Calculated properties

Ti2Ni9Ge (P4/mmm) was studied in r2SCAN meta-GGA, where its Vzz at the Ti nucleus equals 0.41 ×10²¹ V/m², its Ti-site field-gradient asymmetry parameter equals 0.00, its size of the Ti NMR quadrupolar coupling CQ equals 2.46 MHz, its highest nuclear quadrupole resonance frequency of titanium equals 0.526 MHz, its Vzz at the Ge nucleus equals 0.64 ×10²¹ V/m² and its Ge-site field-gradient asymmetry parameter equals 0.00.

Within r2SCAN+rVV10, Rb2SnI6 (Fm-3m) is found to have a Vzz at the Rb nucleus of 0.00 ×10²¹ V/m², a Vzz at the Sn nucleus of 0.00 ×10²¹ V/m², a Vzz at the I nucleus of 55.1 ×10²¹ V/m², an I-site field-gradient asymmetry parameter of 0.00, a size of the I NMR quadrupolar coupling CQ of 917 MHz and a highest nuclear quadrupole resonance frequency of iodine of 275 MHz.

CsYMnS3 (Cmcm) was studied in r2SCAN+rVV10, where its Vzz at the Mn nucleus equals -4.01 ×10²¹ V/m², its Mn-site field-gradient asymmetry parameter equals 0.38, its size of the Mn NMR quadrupolar coupling CQ equals 32.0 MHz and its highest nuclear quadrupole resonance frequency of manganese equals 9.34 MHz.

MoMnGaC (#186) was studied in r2SCAN meta-GGA, where its Vzz at the C nucleus equals 0.37 ×10²¹ V/m² and its C-site field-gradient asymmetry parameter equals 0.00.

Within r2SCAN meta-GGA, CaNiCuGe2 (I-4m2) is found to have a Vzz at the Ge nucleus of 7.32 ×10²¹ V/m², a Ge-site field-gradient asymmetry parameter of 0.35, a size of the Ge NMR quadrupolar coupling CQ of 34.7 MHz and a highest nuclear quadrupole resonance frequency of germanium of 5.73 MHz.

RaGdSi4N7 (#186) was studied in r2SCAN meta-GGA, where its Vzz at the Ra nucleus equals -0.46 ×10²¹ V/m², its Ra-site field-gradient asymmetry parameter equals 0.00, its Vzz at the Gd nucleus equals -3.49 ×10²¹ V/m², its Gd-site field-gradient asymmetry parameter equals 0.00, its size of the Gd NMR quadrupolar coupling CQ equals 107 MHz and its highest nuclear quadrupole resonance frequency of gadolinium equals 53.7 MHz.

Within r2SCAN meta-GGA, VW2Al8 (C2/m) is found to have a Vzz at the V nucleus of -4.61 ×10²¹ V/m², a V-site field-gradient asymmetry parameter of 0.47, a size of the V NMR quadrupolar coupling CQ of 5.79 MHz, a highest nuclear quadrupole resonance frequency of vanadium of 1.21 MHz, a Vzz at the W nucleus of -19.9 ×10²¹ V/m² and a W-site field-gradient asymmetry parameter of 0.71.

Within r2SCAN meta-GGA, CaRh5P2 (#71) is found to have a Vzz at the Ca nucleus of 1.77 ×10²¹ V/m², a Ca-site field-gradient asymmetry parameter of 0.42, a size of the Ca NMR quadrupolar coupling CQ of 1.75 MHz, a highest nuclear quadrupole resonance frequency of calcium of 0.368 MHz, a Vzz at the P nucleus of 4.91 ×10²¹ V/m² and a P-site field-gradient asymmetry parameter of 0.15.